First-principles data

Co₃CrSe₄ (space group P4̄3m) / r2SCAN+U and HSE06 / strongest IR peak position 221 cm⁻¹ / IR intensity of the most intense mode 361 km/mol / summed IR intensity ΣI_IR 1455 km/mol / highest longitudinal-optic (LO) polar mode frequency 294 cm⁻¹
Nd₃NiAlS₇ (space group P6₃) / r2SCAN / average on-site IFC (Nd) 124 N/m / average on-site IFC (Ni) 80 N/m / average on-site IFC (Al) 219 N/m / average on-site IFC (S) 120 N/m